compound & symmetry & system & method & remark & substitution energy E$_{sub}$ [eV] \\
\hline
Sc3CoAl5 & Amm2 & Ni substituting for Co, 1 in 4 & DFT-r2SCAN & - & -0.60 \\
hcp cobalt & - & iridium on a lattice site, 1-in-36 replacement & DFT-r2SCAN & - & -0.03 \\
BaCuSn & P6$_3$/mmc & nickel dopant on a copper site, 1-in-8 replacement & BEEF-vdW & doubtful: it includes the strain energy of another functional's geometry & 0.20 \\
orthorhombic lanthanum gallate & - & aluminum dopant on a gallium site, 1-in-8 replacement & DFT-HSE06 & - & -3.09 \\